Computed values

compound & system & theory & remark & gain in theoretical tensile strength over the clean boundary (negative if weakened) [%] \\
\hline
Si substituting for Mo at the Σ3 (111)[1-10] symmetric tilt grain boundary in bcc Mo & 30-site bicrystal (narrowest width 4.5 Å, GBs 14 Å apart) with one Si per 0.17 nm² of GB, stretched normal to the GB plane at 0 K with the lateral cell vectors frozen & DFT (r2SCAN) & not checked against measurements & -24.5 \\